Calculated properties

Within DFT-HSE06, CaAl2As2 [P63/mmc] is found to have a computed bandgap of 0.84 eV.
Within DFT-HSE06, Pt₂In₃ intermetallic [P3̄m1, No. 164] (-4.5% axial strain along [0001] at fixed cross-section) is found to have a computed bandgap of 0.00 eV.
Within WC, Ruddlesden–Popper Sr₃V₂O₇ [I4/mmm, No. 139] is found to have a computed bandgap of 0.00 eV.
ErZrCo2 [Fm-3m] (+3% biaxial strain in the (110) plane, other dimensions held) was studied in DFT-PBEsol, where its computed bandgap equals 0.00 eV.
TiO₂(B) (+2.25% shear deformation between [001] and [010]) was studied in DFT-HSE06, where its computed bandgap equals 4.44 eV. Measurements on TiO2 (TiO2 (B), C2/m) find a band gap of 3.0 eV (n-type).
ordered Mg₀.₄Cd₀.₂Zn₀.₄Se [I4̄m2, No. 119] was studied in DFT-PBEsol, where its computed bandgap equals 1.47 eV.
Within vdW-DF3-opt1, the chromium iridium telluride CrIrTe [Cmcm, No. 63] (external pressure of 4 GPa) is found to have a computed bandgap of 0.00 eV.
Within DFT-HSE06, Ti2Ni2Au [P4/mbm] is found to have a computed bandgap of 0.00 eV.
Within mBEEF, the magnesium cadmium tin sulfide MgCd₂Sn₂S₅ [R3̄m, No. 166] is found to have a computed bandgap of 0.62 eV.
Within HISS, FeInF6 [R-3m] (remark: not the ground state; doubtful) is found to have a computed bandgap of 3.79 eV.
Within PBEsol+DMFT, NbS [P4/nmm] is found to have a computed bandgap of 0.00 eV.
K2TlPO4 [Imm2] (+1.5% biaxial strain in the (001) plane, other dimensions held) was studied in DFT-HSE06, where its computed bandgap equals 5.04 eV.
Lu₂NiIrAl₄ intermetallic [Amm2, No. 38] (biaxially strained by +3% in the (010) plane) was studied in DFT-r2SCAN, where its computed bandgap equals 0.00 eV.
Within DFT-HSE06, Cu₃AsTe₄ [Pmn2₁, No. 31] (biaxially strained by +0.75% in the (001) plane) is found to have a computed bandgap of 0.00 eV.
C₂H₄Sb₄ [Cc, No. 9] (external pressure of 1.5 GPa) was studied in GW (G0W0 from r²SCAN), where its computed bandgap equals 0.61 eV.
C₆Cl₂N₂S₄ [P2₁/c, No. 14] (external pressure of 2 GPa) was studied in r²SCAN+D3(BJ), where its computed bandgap equals 0.69 eV.